With DFT (PBE), we obtain for Y3MnTe6 (space group R3) a mass density of 5.38 g/cm³, an energy above the lowest-energy combination of other phases of 121 meV atom⁻¹, a cohesive energy of 4.11 eV/atom and an electronic density of states at the Fermi level N(E_F) of 0.47 per eV per atom. With r2SCAN meta-GGA, we obtain for EuZnH4 (space group I41/a) a mass density of 5.23 g/cm³, an energy above the lowest-energy combination of other phases of 40 meV atom⁻¹ and a cohesive energy of 2.53 eV/atom. With r2SCAN meta-GGA, we obtain for Li2Mg3Si2 (space group R3m) a mass density of 1.86 g/cm³, an energy above the lowest-energy combination of other phases of 10 meV atom⁻¹ and a cohesive energy of 2.76 eV/atom. Calculations on Ta2Re (space group P-3m1) with r2SCAN meta-GGA yield a mass density of 18.20 g/cm³, a cohesive energy of 8.11 eV/atom and an electronic density of states at the Fermi level N(E_F) of 0.49 per eV per atom. Calculations on K3NbSe4 (space group I-43m) with r2SCAN+rVV10 yield a mass density of 3.49 g/cm³ and a cohesive energy of 3.83 eV/atom. With rev-vdW-DF2, we obtain for SnH4 (space group I-42m) a mass density of 2.50 g/cm³. Calculations on LaMnOsO6 (space group P312) with r2SCAN meta-GGA yield a mass density of 6.84 g/cm³, an energy above the lowest-energy combination of other phases of -25 meV atom⁻¹ and a cohesive energy of 5.82 eV/atom. With r2SCAN+U+rVV10, we obtain for WI3 (space group P63/mcm) a mass density of 6.30 g/cm³ and an energy above the lowest-energy combination of other phases of 25 meV atom⁻¹. Calculations on PbHgF4 (space group I4/mcm) with r2SCAN meta-GGA yield a mass density of 8.44 g/cm³, an energy above the lowest-energy combination of other phases of 0 meV atom⁻¹ and a cohesive energy of 3.22 eV/atom. Calculations on SrNi2As2 (space group I4/mmm) with r2SCAN meta-GGA yield a mass density of 6.46 g/cm³, an energy above the lowest-energy combination of other phases of -10 meV atom⁻¹, a cohesive energy of 4.10 eV/atom and an electronic density of states at the Fermi level N(E_F) of 0.63 per eV per atom. With r2SCAN meta-GGA, we obtain for CaGd2TlN (space group P4/mmm) a mass density of 8.24 g/cm³, an energy above the lowest-energy combination of other phases of 0 meV atom⁻¹, a cohesive energy of 4.40 eV/atom and an electronic density of states at the Fermi level N(E_F) of 0.09 per eV per atom. With r2SCAN meta-GGA, we obtain for half-Heusler TaCoSb a mass density of 11.54 g/cm³, an energy above the lowest-energy combination of other phases of 214 meV atom⁻¹, a cohesive energy of 5.16 eV/atom and an electronic density of states at the Fermi level N(E_F) of 0.95 per eV per atom. Calculations on M'-LuTaO4 (space group P2/c) with r2SCAN+U yield a mass density of 9.77 g/cm³. When LuTaO4 (phase not stated) is measured, the density is 9.75 g/cm³. Calculations on ZrHg2GeTe (space group P4/nmm) with r2SCAN meta-GGA yield a mass density of 9.26 g/cm³, an energy above the lowest-energy combination of other phases of 6 meV atom⁻¹, a cohesive energy of 3.08 eV/atom and an electronic density of states at the Fermi level N(E_F) of 0.23 per eV per atom. With r2SCAN meta-GGA, we obtain for AlO(OH) (space group Pmn21) a mass density of 3.54 g/cm³ and an energy above the lowest-energy combination of other phases of 26 meV atom⁻¹. In experiments on it, the density is 3.533 g/cm³ (δ). Calculations on Sc(OH)2Br (space group P21/m) with r2SCAN+rVV10 yield a mass density of 3.22 g/cm³, an energy above the lowest-energy combination of other phases of 27 meV atom⁻¹ and a cohesive energy of 4.74 eV/atom. With r2SCAN meta-GGA, we obtain for Li2SnS3 (space group C2/m) a mass density of 3.46 g/cm³ and a cohesive energy of 3.59 eV/atom. When Li2SnS3 (monoclinic, C2/c) is measured, the density is 3.507 g/cm³ (X-ray density). Calculations on Cs4S (space group Pm-3m) with DFT (PBE) yield a mass density of 2.60 g/cm³, an energy above the lowest-energy combination of other phases of 109 meV atom⁻¹, a cohesive energy of 1.69 eV/atom and an electronic density of states at the Fermi level N(E_F) of 0.45 per eV per atom. Calculations on Li4Ir3SnC (space group R3) with r2SCAN meta-GGA yield a mass density of 9.85 g/cm³, a cohesive energy of 4.49 eV/atom and an electronic density of states at the Fermi level N(E_F) of 0.38 per eV per atom. With r2SCAN meta-GGA, we obtain for Li2ReO3 (space group P4/mmm) a mass density of 6.38 g/cm³, an energy above the lowest-energy combination of other phases of 264 meV atom⁻¹ and a cohesive energy of 4.90 eV/atom. With r2SCAN+U, we obtain for WCl4 (space group C2/m) a mass density of 4.06 g/cm³ and an energy above the lowest-energy combination of other phases of 34 meV atom⁻¹. Experimentally, WCl4 (orthorhombic) has a density of 4.624 g/cm³. Calculations on Y3FeO6 (space group Amm2) with r2SCAN meta-GGA yield a mass density of 5.37 g/cm³, an energy above the lowest-energy combination of other phases of 26 meV atom⁻¹ and a cohesive energy of 6.72 eV/atom. Calculations on ScSiB (space group Imma) with r2SCAN meta-GGA yield a mass density of 3.59 g/cm³, an energy above the lowest-energy combination of other phases of 127 meV atom⁻¹, a cohesive energy of 5.58 eV/atom and an electronic density of states at the Fermi level N(E_F) of 0.16 per eV per atom. With r2SCAN meta-GGA, we obtain for KMo2Br5F2 (space group C2) a mass density of 4.24 g/cm³, an energy above the lowest-energy combination of other phases of 91 meV atom⁻¹ and a cohesive energy of 3.49 eV/atom.